Simulation summary

1. Cs₂ThBr₅I (I4mm), neutral H at an interstitial site, periodic cell with 36 atoms: r2SCAN meta-GGA net spin moment of the cell 1 μB, largest spin moment on one atom 0.824 μB
2. KNaRu2O6 (C2/c): MACE-MPA-0 (machine-learned potential) (remark: not the ground state; doubtful: it relaxed to a cell whose proportions differ from the given one's by over 8%) shear modulus (Hill average) 9.48 GPa, Young's modulus (Hill average) 25.88 GPa, Poisson's ratio (Hill average) 0.365, longitudinal speed of sound in a polycrystal 3.711 km/s, transverse speed of sound in a polycrystal 1.710 km/s, elastic Debye temperature 217.0 K
3. Hf₂MoFe₃ (R-3m), neutral Mo on the Hf site, periodic cell with 24 atoms: r2SCAN meta-GGA (remark: not the ground state) mean outward shift of the defect site's first shell of neighbours -0.021 Å, largest shift of a host atom 0.095 Å
4. Nb2PdSi2 (P4/mbm), (100) surface, 15.9 Å film: DFT (PBEsol) work function 3.90 eV
5. V₃Mo₂Pd (P4/mmm), neutral Pd monovacancy, 24 atoms per supercell, pure elements as reference: MACE-MPA-0 (machine-learned potential) defect formation energy 2.52 eV
6. orthorhombic BaVS₃(010), 11.4 Å thick: r2SCAN meta-GGA (remark: doubtful: this method may have relaxed the cell to another structure than the given one) largest spin moment on one atom 1.010 μB
7. Cd4FeOSe4 (I-4), (100) surface, 4.5 Å film: DFT (PBEsol) density of states within about 0.2 eV of the Fermi level 0.124 states/eV per atom, spin polarisation near the Fermi level -28.58 %, largest spin moment on one atom 3.344 μB
8. MgScSe₂ (P-3m1): HSE12s density of states within about 0.4 eV of the Fermi level 0.293 states/eV per atom
9. RbAlS₂ (C2), neutral S monovacancy (4-fold site), 32 atoms per supercell, pure elements as reference: DFT (PBEsol) defect formation energy 3.44 eV
10. Zr₂Co (I4/mcm): DFT-LDA density of states within about 0.4 eV of the Fermi level 1.135 states/eV per atom
11. Ac₂CoCuO₆ (C2/m), neutral Cu monovacancy, periodic cell with 40 atoms: DFT (PBEsol) density of states within about 0.4 eV of the Fermi level 0.554 states/eV per atom, spin polarisation near the Fermi level -65.34 %, largest spin moment on one atom 1.177 μB
12. Sn₂SSe₃ (Cm): rVV10 volume 26.2 Å³ per atom
13. Sc4Ru2GaSn (R-3m): OFR2 density of states within about 0.4 eV of the Fermi level 0.511 states/eV per atom
14. Pt₂Cu(0001) (P6₃/mmc), 19.7 Å thick: MEAM (force field) surface energy 1.28 J/m²
15. β-SrCN₂(11-20), 7.9 Å thick: r2SCAN+rVV10 ionization potential 4.16 eV
16. In₂BiTe(010) (Cmcm), 8.9 Å thick: r2SCAN meta-GGA mean distance to the nearest neighbour 2.992 Å, distance between the film's outermost nuclei 7.220 Å, shortest distance between two atoms 2.981 Å
17. Y₂CoAl₄Ge₂(001) (I4/mmm), 9.7 Å thick: vdW-DF-C09 work function 2.38 eV
18. Ti₃Sn (Pm-3m), Lu on the Sn site, substituted fraction x = 1/8: r2SCAN meta-GGA substitution energy 2.32 eV
19. RuCo2CuAl4 (P4/mmm): DFT (PBEsol) density of states within about 0.4 eV of the Fermi level 0.365 states/eV per atom
20. LaRhPdSbAs(100) (P4/nmm), 8.9 Å thick: r2SCAN+SOC density of states within about 0.2 eV of the Fermi level 0.558 states/eV per atom
21. ZrNb₃N₄ (P-6m2), F on the N site (next to 6 Nb), substituted fraction x = 1/16: BEEF-vdW density of states within about 0.4 eV of the Fermi level 0.333 states/eV per atom
22. SrPb3Ti2O8 (Amm2): r2SCAN meta-GGA energy of formation -2.44 eV per atom
23. Pb2Ge5Se5Te2 (Imm2): LAK (remark: doubtful: it includes the strain energy of another functional's geometry) energy of formation -0.15 eV per atom
24. Ni₅GeSi (P4/mmm), In on the Ge site, substituted fraction x = 1/4: HSE06 hybrid DFT density of states within about 0.4 eV of the Fermi level 0.254 states/eV per atom
25. stannite Cu₂CdGeSe₄, P on the Se site, substituted fraction x = 1/16: HSE06 hybrid DFT (remark: doubtful: it includes the strain energy of another functional's geometry) substitution energy 1.55 eV
26. CdZn4S4Se (I-4m2), (100) surface, 3.9 Å film: HSE06 hybrid DFT calculated smallest direct gap 3.422 eV
27. Fe₂Co₂Ge, (0001) film, ~12 Å thick, indexed on the ordered crystal's axes, outermost Fe replaced by Mn: HSE06 hybrid DFT density of states within about 0.2 eV of the Fermi level 0.308 states/eV per atom, spin polarisation near the Fermi level -24.05 %, largest spin moment on one atom 4.114 μB
28. CoAu₂CuSn₄ (P3m1): HSE12s density of states within about 0.4 eV of the Fermi level 0.344 states/eV per atom
29. CaAuAs(11-20) (P-6m2), 19.5 Å thick: DFT (PBEsol) surface energy 0.89 J/m²
30. In₄P₃As (I2₁2₁2₁): PET-OMAD-S+D3(BJ) (machine-learned potential) bulk modulus 66 GPa
31. Cd₇ZnS₇Te (R3m): HSE06 hybrid DFT calculated widest gap near the Fermi level 0.431 eV, calculated gap between filled and empty levels 0.431 eV
32. Sn₂Ge₅C (Pm): PET-OMat-S (machine-learned potential) shear modulus (Hill average) 31.90 GPa, Young's modulus (Hill average) 81.05 GPa, Poisson's ratio (Hill average) 0.270, Vickers hardness (empirical estimate) 4.817 GPa, longitudinal speed of sound in a polycrystal 4.319 km/s, transverse speed of sound in a polycrystal 2.423 km/s